[ωB97X-D3(BJ)] gaseous SiFI2, name: fluorodiiodosilyl radical: harmonic frequency 1 of 6 (lowest to highest) = 78 cm^-1, harmonic frequency 2 of 6 (lowest to highest) = 178 cm^-1, harmonic frequency 3 of 6 (lowest to highest) = 205 cm^-1, harmonic frequency 4 of 6 (lowest to highest) = 344 cm^-1, harmonic frequency 5 of 6 (lowest to highest) = 448 cm^-1, harmonic frequency 6 of 6 (lowest to highest) = 882 cm^-1
[DFT (r2SCAN)] molecular N2 at an interstitial site in a-InGaZnO4 with a reduced density of 4.75 g/cm³, averaged over sites bordering voids, Fermi level at the bottom of the conduction band, N2 gas as reference (remark: a learned potential made the glass; not checked against measurements; without dispersion): formation energy in charge state 0 = -0.21 eV
[RPBE + transition-state theory with a kT/h prefactor] threefold-coordinated Si atom (O_3≡Si•) near the interface of SiO2 on polar 4H-SiC faces, 4.6 Å into the amorphous SiO2 from interface 1, the Si face, (0001), of 4H-SiC against SiO2, total charge 0, reaction: Si• + HF → Si-F + H (remark: one path at one site in one model; the released atom ends up bonded, not free; an end point may not be fully relaxed; more than one step, with one saddle converged; the reactants have a lower arrangement; not checked against measurements): log10 k_f (k_f in s⁻¹, ZPE-corrected) at 125 °C = 4.2, log10 k_f (k_f in s⁻¹, ZPE-corrected) at 400 °C = 8.0
[ωB97M-V/SMD//B3LYP-D4 with 12 explicit outer waters] [Ta(C6H6O7)(OH)3(H2O)] = [Ta(C6H5O7)(OH)3]⁻ + H2O + H⁺ in water, ligand, in any protonation state: citrate (remark: this method missed its lab check; the method's mean absolute error on like measurements is 1.6 log units): pKa (25 °C) = -1.9, standard Gibbs free energy of reaction at 25 °C = -11.1 kJ mol⁻¹
[ωB97M-V//ωB97X-D3(BJ)] the gas-phase dissociative electron attachment e⁻ + GeMe3(dmae) → GeMe2(dmae)⁻ + CH3, dmae: 2-dimethylaminoethoxo (remark: not checked against measurements): thermodynamic threshold energy at 0 K = 1.80 eV
[r2SCAN ΔSCF on r2SCAN+rVV10 geometries] hydroxyl-covered wurtzite-type ZnO(0001) bearing 5.6 bridge-bonded OH groups per square nanometer, C atom (in C3H9Si; bonded to 3 H and Si; one of 3 alike) of reacted SiMe3Cl (split into C3H9Si (on O) and Cl (on Zn)), adsorbate coverage of 0.92 per nm² (remark: its lab check passed, but had no case like this; the slab has an unscreened polarization field; the slab's own field lowers the top's lines by roughly 0.2 eV against the substrate's; other products may be lower): C 1s binding energy (referenced to the vacuum level of the adsorbate-free surface, calibrated to one measured line) = 287.34 eV
[ωB97M-V//PBE0-D3(BJ)] gaseous Mo(Me-amd)3, Me-amd: N,N'-dimethylacetamidinato: multiplicity of the most stable spin state = 4
[PBEsol at r2SCAN's lattice] sapphire (Al2O3), V_O-H_i complex, charge -3, C1 symmetry, local vibrational mode: the 3rd highest of 3, a bend or wag of H across its bonds to Al and Al: harmonic frequency ω = 943 cm^-1